Calculated properties

compound & theory & remark & formation energy referenced to solid Ru and gas-phase CH$_{4}$ and H$_{2}$ [eV] \\
\hline
adsorbed Ru(c-CH$_{2}$CHCHCHCHCH)(C$_{6}$H$_{6}$) on Ru(0001) & RPBE//rev-vdW-DF2 & the same calculation in rev-vdW-DF2 missed its lab check & 15.01 \\